1. (1 1 0)-oriented AuIn4 surface [Ccce], 8.6 Å slab: DFT-PBE γ_surf 0.45 J/m2
2. (1 0 1)-oriented AgAu surface [P4/mmm], 14.1 Å slab: EAM (force field) γ_surf 0.95 J/m2
3. Pd (palladium), (0 0 1) surface, 9.8 Å slab: rVV10 (remark: doubtful: it includes the strain energy of another functional's geometry) γ_surf 1.81 J/m2; vs measured: Pd (fcc, Fm-3m): mean surface energy 2.1 J/m²
4. (11-20)-oriented In2NP surface [P3m1], 7.6 Å slab: DFT-PBEsol γ_surf 0.47 J/m2
5. Na3PN2O6 [Imm2], (010) surface, 15.7 Å film: DFT-r2SCAN γ_surf 0.26 J/m2
6. (10-10)-oriented GaInO6Sc2 surface [P-3m1], 5.8 Å slab: rSCAN (remark: doubtful: it includes the strain energy of another functional's geometry) γ_surf 1.08 J/m2
7. (0 1 0)-oriented C54 titanium disilicide surface [Fddd], 4.1 Å slab: PET-OMat-S (machine-learned potential) γ_surf 1.89 J/m2
8. Li4NH [I41/a], (001) surface, 7.4 Å film: LAK (remark: doubtful: it includes the strain energy of another functional's geometry) γ_surf 0.82 J/m2